InSbS3 (Cmc21), +2.4% uniaxial strain along [010], other dimensions held; r2SCAN+D3(BJ) (remark: without LO-TO splitting); highest optical phonon frequency at Γ 318 1/cm
ScGaAlN3 (P3m1, #156), +0.5% [1-100] uniaxial strain; DFT-PBEsol (remark: without LO-TO splitting); highest optical phonon frequency at Γ 699 1/cm
MnFe2ZnN (P4/mmm, #123), +2% (110) biaxial strain, out-of-plane dimension fixed; DFT (r2SCAN) (remark: without LO-TO splitting); highest optical phonon frequency at Γ 690 1/cm
La2Pd2PBiO2 (P4mm), at 10 GPa; PET-OMAD-S (machine-learned potential) (remark: without LO-TO splitting); highest optical phonon frequency at Γ 377 1/cm
alpha-ThSi2-type LaGe2 (I4_1/amd, #141), under uniaxial strain of +1.5% in the [001] direction, other dimensions fixed; PET-MAD-S 1.6 (machine-learned potential) (remark: without LO-TO splitting); highest optical phonon frequency at Γ 193 1/cm
Ti2TaN3 (I4/mmm, #139); DFT-PBEsol (remark: without LO-TO splitting); highest optical phonon frequency at Γ 626 1/cm
MgIr2Ga (P4/mmm, #123), under biaxial strain of +1.5% in the (100) plane; PET-OMAD-S (machine-learned potential) (remark: without LO-TO splitting); highest optical phonon frequency at Γ 357 1/cm
TaVIr6Al4 (I4/mmm, #139), +1.2% [001] uniaxial strain; DFT-PBEsol (remark: without LO-TO splitting); highest optical phonon frequency at Γ 394 1/cm
MnFe2Al3 (P4/mmm, #123), at a pressure of 12 GPa; DFT (r2SCAN) (remark: without LO-TO splitting); highest optical phonon frequency at Γ 394 1/cm
Sc2VC2 (C2/c, #15); MACE-MPA-0 (machine-learned potential) (remark: without LO-TO splitting); highest optical phonon frequency at Γ 652 1/cm
YFI2 (P63/mmc), -1.5% biaxial strain in the (11-20) plane; rVV10 (remark: without LO-TO splitting); highest optical phonon frequency at Γ 291 1/cm
2-MnP4 (P-1), +2% biaxial strain in the (010) plane; MACE-MPA-0+D3(BJ) (machine-learned potential) (remark: without LO-TO splitting); highest optical phonon frequency at Γ 454 1/cm